Calculated properties

Th2S3-type Ti2O3 | r2SCAN+U | mean linear thermal expansion at 300 K 9.6 ppm/K | mean linear thermal expansion from 300 to 1000 K 11.6 ppm/K | fully quasi harmonic thermal expansion at 300 K 10.1 ppm/K | mean Gruneisen parameter at 300 K 1.75 | thermal pressure at 300 K 5.8 MPa/K | zero point swelling 0.99 % of volume [observed: Ti2O3 (R-3c): linear thermal expansion coefficient = 26 10⁻⁶/K (along c, 283 to 333 K); Ti2O3 (α-Al2O3 type (trigonal), R-3c): Grüneisen parameter = 1.134 (single crystal, 296 K, from Hill average bulk modulus, ultrasonic pulse)]